| Compound | Space group | Case | Theory | Remark | Result |
|---|---|---|---|---|---|
| BrF₄I₃Rb₄ | No. 38 | - | SevenNet-l3i5 (machine-learned potential) | - | GH 4.96 GPa; VRH Young's modulus 13.53 GPa; maximum phonon frequency at Γ (simulation cell) 255.9 cm^-1; alloy formation enthalpy from the I4/mmm parent compounds RbIF and RbBrF -4.943 meV/atom; ν (Hill average) 0.364; polycrystalline longitudinal sound velocity 2.420 km s⁻¹ |
| AgCrSe₃Sn (010) | No. 63 | 7.2 Å thin film | DFT (PBEsol) | - | DOS within ~0.2 eV of EF 0.263 states/eV per atom; electron spin polarization in an energy window around EF 94.77 %; highest spin moment of any atom 2.897 μB |
| CaScPt2Ga2 | P-3m1 | Hf substituting for Sc, 1 in 6 | PET-OMat-S (machine-learned potential) | - | substitutional energy 0.34 eV |
| MgB₄ (magnesium tetraboride) | No. 62 | (001) surface plane, 7.4 Å thin film | DFT-LDA | - | electron affinity 3.95 eV |
| HfSTe₇Zr₃ | No. 156 | yttrium substitutional on hafnium, 1 out of 4 | HSE06+D3(BJ) | - | substitutional energy -0.75 eV |
| Ge₂Pd₇Sn | No. 69 | - | SOGGA | - | DOS within ~0.4 eV of EF 0.324 states/eV per atom |
| AsGaSZn | No. 160 | indium substitutional on gallium, 1 out of 13 | DFT (r2SCAN) | - | length of lattice vector a 3.936 angstrom; c 19.21 angstrom; average bond length at the dopant site (4 nearest neighbors) 2.546 angstrom; volume change per atom 1.009 % |
| Al₄HfNi₂Zn | No. 139 | neutral hafnium antisite on the zinc site, 32-atom cell, μi = μi(pure element) | SevenNet-0 (machine-learned potential) | - | defect formation enthalpy ΔHf 0.23 eV |
| AlGa₇N₅P₃ | No. 6 | neutral interstitial nitrogen, supercell size: 32 atoms | r²SCAN+D3(BJ) | - | total spin moment per cell 0.998 μB; highest spin moment of any atom 0.344 μB |
| In₃MgSn₂ | - | slab model of the (010) surface, around 14 Å in thickness, indices relative to the ordered structure's axes, outermost Sn exchanged for Ge | hybrid DFT (HSE06) | doubtful | DOS within ~0.2 eV of EF 0.393 states/eV per atom |
| Ba₅Pd₂Sn | No. 69 | neutral hydrogen in an interstitial position, supercell size: 32 atoms | DFT (PBEsol) | - | maximum host-atom displacement 0.140 angstrom |
| Co₂Cu₃Zr₃ | No. 189 | - | hybrid DFT (HSE06) | doubtful: it includes the strain energy of another functional's geometry | E_f -0.04 eV atom⁻¹ |
| Rb2OsF6 | Fm-3m | (110) surface, 12.2 Å film | DFT (r2SCAN) | - | E_vac − E_VBM 4.63 eV |
| GaHf₂N (101̄0) | No. 194 | 5.5 Å thin film | hybrid DFT (HSE06) | - | calculated electronic band gap 0.00 eV |
| V5W4Ru | P4/mmm | - | hybrid DFT (HSE06) | - | calculated electronic band gap 0.00 eV |
| Fe₄ScV | No. 216 | tantalum substitutional on scandium, 1 out of 4 | DFT (r2SCAN) | doubtful | length of lattice vector a 6.876 angstrom; average bond length at the dopant site (16 nearest neighbors) 2.869 angstrom; volume change per atom -1.487 % |